[mBEEF] Mo2W2ReS9Te [Cm, No. 8] (remark: doubtful: it includes the strain energy of another functional's geometry): mixing energy relative to Mo4ReS9Te and W4ReS9Te in the Cm structure = -0.550 meV atom⁻¹